{"compound": "ordered Ta₀.₂₅Nb₀.₇₅N", "space_group": "No. 174", "method": "DFT-r2SCAN", "total magnetic moment per atom [μB per atom]": 0.00}
{"compound": "Sc₃V₂Mn₄N₃", "space_group": "No. 139", "system": "neutral N vacancy (Vac_N), N-rich", "method": "DFT-r2SCAN", "formation enthalpy [eV]": 4.18}
{"compound": "TlIn(BO₃)₂", "space_group": "No. 148", "method": "r²SCAN+rVV10", "calculated minimum vertical gap between the valence and conduction bands [eV]": 2.85}
{"compound": "Sc₅Zr₂WN₈", "space_group": "No. 12", "method": "DFT-PBEsol", "E_form [eV atom⁻¹]": -1.86}
{"compound": "CoNiB2", "space_group": "Amm2", "system": "(001) surface", "method": "DFT-r2SCAN", "E_surf [J m⁻²]": 2.30}
{"compound": "BeSi₃₄B₂C₃₆", "space_group": "No. 8", "method": "DFT-r2SCAN", "total magnetic moment per atom [μB per atom]": 0.00}
{"compound": "Cu₅O₅N", "space_group": "No. 2", "method": "r²SCAN+U+rVV10", "crystallographic density D_x [g/cm³]": 5.46, "decomposition energy (negative if stable) [meV/atom]": 102}
{"compound": "CaFe15InSi15O48", "space_group": "P1", "method": "r²SCAN+U", "remark": "the magnetic order is undecided", "total magnetic moment per atom [μB per atom]": 0.06}